Calculated properties

Formula & Symmetry & Theory & Result \\
\hline
monoclinic Ca2TaWO6 & P2_1/m, no. 11 & r2SCAN+U shifted to the HSE06 gap & calculated offset of the absorption onset above the band gap 0.16 eV; threshold energy for direct absorption of 10 per micrometer 1.94 eV; direct optical absorption coefficient α at λ = 589 nm 20 per μm; ideal solar conversion efficiency of a 0.5 micron thick PV cell without phonon-assisted absorption 23.9 % \\
Zn2In & P63/mmc & r2SCAN meta-GGA & mean net atomic charge of Zn from Bader analysis -0.06 e; mean net atomic charge of In from Bader analysis 0.11 e \\
hexagonal Y(ClO4)3 & P6_3/m, no. 176 & r2SCAN meta-GGA & per-atom electron population of the occupied Y(4d) states 1.1; band center ε_4d − E_VBM of occupied Y states -5.25 eV; per-atom electron population of the occupied Cl(3p) states 1.4; band center ε_3p − E_VBM of occupied Cl states -7.32 eV; per-atom electron population of the occupied O(2p) states 4.7; band center ε_2p − E_VBM of occupied O states -2.70 eV \\
tetragonal CaTiPt2Zn & I-4m2, no. 119 & r2SCAN meta-GGA & DOS at EF with SOC 0.67 per eV per atom; spin-orbit-corrected cohesive energy E_coh 4.53 eV atom⁻¹ \\